Simulation summary

formula  symmetry  system  theory  result
cristobalite-type phosphorus oxynitride  I2$_{1}$2$_{1}$2$_{1}$, #24  -  r²SCAN  volume 12.4 Å³/atom
Cd$_{2}$Mg$_{13}$Ni$_{3}$O$_{21}$Zn$_{3}$  Cm, #8  -  LDA+U  twist of the spin spiral, by the generalised Bloch theorem 291 ° per nm
V2Cr4Ga3N3  Cmcm  -  r²SCAN  shear modulus 106 GPa; Young's modulus 257 GPa
Al$_{6}$In$_{5}$O$_{18}$Sm  Pmc2$_{1}$, #26  -  HSE  Young's modulus in HSE06 295 GPa; shear modulus in HSE06 116 GPa; bulk modulus 219 GPa
Fe$_{8}$PdRh$_{3}$  Immm, #71  double counting: fixed, bands: r2scan, kelvin: 600  r2SCAN+DMFT at 600 K with a fixed double counting  magnetic ions' share of the states at the poorer edge of the gap by DMFT, taken as 0 if there is no gap or a wide band sets it 0.00 %; mean lasting moment of the Fe atoms by DMFT 2.47 μB
MnN$_{5}$Y$_{4}$  C2/m, #12  -  r²SCAN  largest atomic moment 2.99 μB; lead of parallel spins over the best other order -247 meV per magnetic atom
IrO$_{4}$Si  P2$_{1}$, #4  -  r²SCAN  magnetic moment 0.02 μB/atom
K$_{2}$Po$_{4}$Rb$_{2}$Zr  P2$_{1}$2$_{1}$2$_{1}$, #19  -  r2SCAN+rVV10  volume 42.4 Å³/atom